Calculated properties

According to HSE06 hybrid DFT, In4PSb3 in Pmm2 has a computed direct band gap of 0.23 eV, a crystallographic density Dx of 5.47 g/cm3 and a formation energy with respect to competing phases of 30 meV atom⁻¹.
At the HSE06 hybrid DFT level, GeNiO2 in Pnma shows a computed direct band gap of 3.19 eV, a crystallographic density Dx of 4.61 g/cm3 and a formation energy with respect to competing phases of 188 meV atom⁻¹.
According to HSE06 hybrid DFT, NaNbO2 in P6_3/mmc has a computed direct band gap of 2.41 eV.
At the HSE06 hybrid DFT level, In2MgS2Se2 in R-3m shows a computed direct band gap of 2.13 eV and a computed Eg (with SOC) of 2.08 eV.
At the HSE06 hybrid DFT level, monoclinic AlNbO4 in C2/m shows a computed direct band gap of 5.37 eV.
At the HSE06+D3 level, CdCu2SSe3Sn in Cm shows a computed direct band gap of 0.91 eV, a computed Eg (with SOC) of 0.86 eV, a crystallographic density Dx of 5.70 g/cm3 and a formation energy with respect to competing phases of 2 meV atom⁻¹.
According to HSE06 hybrid DFT, AlH5K2 in P4/mmm has a computed direct band gap of 3.72 eV.
According to HSE06 hybrid DFT, Bi2F7Tl in P2_1/c has a computed direct band gap of 5.48 eV.
According to HSE06 hybrid DFT, BiO3Sr in P2_1/c has a computed direct band gap of 2.02 eV.
At the HSE06 hybrid DFT level, chalcopyrite As2BeSi shows a computed direct band gap of 1.66 eV and a computed Eg (with SOC) of 1.55 eV.
At the HSE06 hybrid DFT level, BBaF2GaO3 in P6_3/m shows a computed direct band gap of 7.59 eV.
At the HSE06 hybrid DFT level, AlScTe3 in Cmc2_1 shows a computed direct band gap of 1.37 eV.
At the HSE06 hybrid DFT level, juangodoyite Na2Cu(CO3)2 in P21/c shows a computed direct band gap of 4.30 eV.
At the HSE06 hybrid DFT level, BeS4Zn3 in R3m shows a computed direct band gap of 3.75 eV, a crystallographic density Dx of 3.73 g/cm3 and a formation energy with respect to competing phases of 45 meV atom⁻¹.
According to HSE06 hybrid DFT, AlSiTe in R-3m has a computed direct band gap of 1.98 eV.
According to HSE06 hybrid DFT, AgCuI2 in I-42d has a computed direct band gap of 2.43 eV and a computed Eg (with SOC) of 2.20 eV.
According to HSE06 hybrid DFT, Br8Cs2Sr3 in C2/m has a computed direct band gap of 5.79 eV.
According to HSE06 hybrid DFT, MgO6PrRuSr in Pc (remark: 4f levels left out) has a computed direct band gap of 2.59 eV and a computed Eg (with SOC) of 2.46 eV.
At the r2SCAN+rVV10 level, Ag2PdO2 in Immm shows a computed direct band gap of 1.14 eV.
According to HSE06 hybrid DFT, tetragonal spinel Mn3O4 has a computed direct band gap of 2.81 eV.
According to HSE06 hybrid DFT, GaO6Sm3 in Cmc2_1 (remark: 4f levels left out) has a computed direct band gap of 5.47 eV and a computed Eg (with SOC) of 5.31 eV.
According to HSE06 hybrid DFT, Ca2MgHgS4 in I-42m has a computed direct band gap of 3.06 eV and a computed Eg (with SOC) of 2.95 eV.
At the HSE06 hybrid DFT level, Magnéli phase O9V5 in P-1 shows a computed direct band gap of 1.57 eV, a crystallographic density Dx of 4.67 g/cm3 and a formation energy with respect to competing phases of 12 meV atom⁻¹. In the lab, O9V5 (P-1) shows a band gap of 0.2 eV.
At the HSE06 hybrid DFT level, CsNaO4Zn3 in Cm shows a computed direct band gap of 3.13 eV.